{"compound": "reaction RuCp2* → Ru(Cp)* + (Cp)* on Ru(0001) precovered with 7.5 CO per nm²", "system": "in-plane cell area 1.59 nm²", "method": "r2SCAN+rVV10//rev-vdW-DF2", "remark": "the same calculation in rev-vdW-DF2 missed its lab check on clean surfaces' barriers; any barrier to entering the layer is left out; DFT didn't follow the whole path", "transition-state energy referenced to the vapour-phase reactant [eV]": -0.63}